Calculated properties

Task: estimate the r2SCAN+rVV10 result for perovskite BaTiO3 with 1 La for Ba and 1 Al for Ti in 8 formula units (one quasi-random cell, stress-free, space group R3m) (remark: not checked against measurements).
Answer: ⟨Al–X⟩ bond length 1.983 Å, minimum bond length around Al 1.980 Å, Al effective coordination number 6, largest Al displacement magnitude u_max from ideal positions 0.03 Å and largest O displacement magnitude u_max from ideal positions 0.09 Å